Simulation summary

formula  symmetry  case  functional  remark  isotropic part of the ¹³⁹La hyperfine tensor [MHz]  lanthanum-139 axial hyperfine parameter b (with A∥ = a + 2b) [MHz]
α-Al2O3  No. 167  La replacing Al complexed with interstitial O, charge -1, spin 1/2, about C1 symmetry, nucleus: La with 10 O at 2.16 to 2.97 Å, part of the defect, 2.44 Å from the atom with the most spin  HSE06 hybrid DFT  this charge is never the stable one; the isotropic part lacks core polarization  -2.56  4.14
hexagonal La2O3  No. 164  Sn replacing La, charge -2, spin 1/2, about C1 symmetry, nucleus: La with 7 O at 2.32 to 2.81 Å, 4.03 Å from the atom with the most spin, mean of 2 alike  DD-PBE0 on HSE06 geometries  this charge is never the stable one; the isotropic part lacks core polarization  16.8  2.34
monoclinic ZrO2  -  La replacing Zr complexed with Nb replacing Zr, charge -1, spin 1/2, about C1 symmetry, nucleus: La with 7 O at 2.27 to 2.45 Å, part of the defect, 3.37 Å from the atom with the most spin  HSE06 hybrid DFT  hardly checked against measurements for such a metal; the isotropic part lacks core polarization  2.47  0.59
ordered Hf0.5Zr0.5O2  No. 7  F replacing O complexed with La replacing Hf, polar orthorhombic phase, Hf and Zr in alternate (001) planes, charge -1, spin 1/2, on the O site with 1 Hf and 2 Zr at a mean 2.11 Å, about C1 symmetry, nucleus: La with 7 O at 2.21 to 2.82 Å and 1 F at 2.44 Å, part of the defect, 3.83 Å from the atom with the most spin  r2SCAN on HSE06 geometries  hardly checked against measurements for such a metal; the isotropic part lacks core polarization  0.08  0.47